DFT results

formula  space group  theory  result
C10H14CoN4O8  #2  r2SCAN+rVV10  effective DOS Nv (T = 300 K) 6.9e+20 cm⁻³; separation of the two highest valence bands in the VBM spin channel 0.00 eV; energy spacing ΔE between the α- and β-spin valence-band tops 0.17 eV
Hg3H2As2O8  C2/c  HSE06  calculated lowest direct bandgap 3.65 eV; calculated band gap including spin-orbit coupling 3.48 eV; calculated lowest direct energy gap with spin–orbit effects 3.64 eV
BaCrF4  #140  HSE06  calculated electronic band gap 4.27 eV
Fe2IrRh5  #139  r2SCAN  number of electrons in occupied 3d states per Fe atom 6.4; occupied Fe 3d band centre relative to EF -3.67 eV; number of electrons in occupied 4d states per Rh atom 8.3; occupied Rh 4d band centre relative to EF -2.93 eV; number of electrons in occupied 5d states per Ir atom 7.9; occupied Ir 5d band centre relative to EF -3.30 eV